compound & case & method & remark & average cation Bader charge in cation layer 1 (counted from the positive polar surface) [e] & average cation Bader charge in cation layer 2 (counted from the positive polar surface) [e] & average cation Bader charge in cation layer 3 (counted from the positive polar surface) [e] \\
\hline
freestanding ZrO$_2$ membrane with (001) faces and 3 cation layers, derived from the polar oIII polymorph (Pca2_1) & polarization along c, 1 F⁻ adsorbed on the positive surface and 1 O replaced by F on the negative surface per 27 Å² cell & r2SCAN+rVV10 & not checked against measurements & 2.65 & 2.68 & 2.66 \\